Simulation summary

- rutile-structured TiO2 with O-site S substitution (1 in 8 f.u.), stress-free, space group Cm: r²SCAN+rVV10 (remark: not checked against measurements) share of O in the valence band edge 0.59, share of S in the valence band edge 0.28, share of Ti in the valence band edge 0.14, share of Ti in the conduction band edge 0.94, share of O in the conduction band edge 0.06
- α-cristobalite SiO2(101) with 4.9 NH2 per nm², band of the umbrella of CH3 bonded to N (3 modes per cell) at the reacting site after the step N-H* + Hf(NEtMe)4 → N-Hf(NEtMe)3* + HNEtMe, 1.6 nm² cell: r²SCAN+rVV10 (remark: not checked against measurements; one of several forms of this termination; the product may have lower forms) infrared intensity (per cell, field normal to the surface) 0.9 km/mol
- HfCuSi2 (space group P4/nmm), geometry optimized at the r²SCAN level: LAK mean Fermi velocity 6.44 ×10⁵ m/s
- the aqueous cleavage of the Si-O bond of Si(CH3)3-OSi(OH)3 (a cluster model of a silylated oxide or low-k film) by HF with H3PO4, 3 further explicit waters, etchant at 1 mol/L, its parts already together, direct path with no adduct: LC-ωPBE-D3(BJ)/SMD//B3LYP-D4 (remark: this method missed its lab check) Gibbs energy barrier at 25 °C (largest rise from the reactants or any minimum reached first) 92.7 kJ/mol, log10 of the Eyring rate per bond in s⁻¹ (25 °C, 1 mol/L of preassociated etchant) -3.5
- 180° ferroelectric domain wall lying in the (10-10) plane of wurtzite AgI, zigzag polarity-inversion boundary (IDB*), +3% strain along both axes perpendicular to the polar axis: r²SCAN+rVV10 (remark: this method missed its lab check) expansion across the wall -26 pm
- amorphous InGaZnO4 (cooled at 3 K/ps), In atom (neighbours O at 2.05, 2.08, 2.08, 2.27 and 2.48 Å; nearest metal In at 3.17 Å; 4.04 Å from the defect) at an O vacancy (charge +1; the missing O was bonded to 2 In and 1 Zn; nearest metals In at 2.0 Å, In at 2.1 Å, Zn at 2.1 Å, Ga at 2.9 Å and Zn at 3.4 Å): r2SCAN (remark: not checked against measurements; a learned potential made the glass; this method's Ga and In couplings were 30 to 70% too small in two measured radicals; the isotropic part lacks core polarization; this form is never the stable one in HSE06) isotropic ¹¹⁵In hyperfine coupling 147 MHz, principal ¹¹⁵In hyperfine value (smallest in size) 142 MHz, principal ¹¹⁵In hyperfine value (middle in size) 143 MHz, principal ¹¹⁵In hyperfine value (largest in size) 154 MHz
- amorphous In-Zn oxide (In:Zn = 1:1), O atom (bonded to 2 In and 2 Zn at 2.04 to 2.27 Å), defect-free, quenched sample 4: r2SCAN (remark: such values missed their lab check; a learned potential made the glass) quadrupole coupling C_Q of ¹⁷O -1.87 MHz, field-gradient asymmetry η 0.79
- wurtzite GaN with Y on 16.7% of the cation sites, (0001) film at -1% biaxial strain, one quasi-random Ga40Y8N48 cell: r2SCAN (remark: not checked against measurements) static permittivity perpendicular to c (at fixed strain) 10.50, static permittivity along c (at fixed strain) 12.31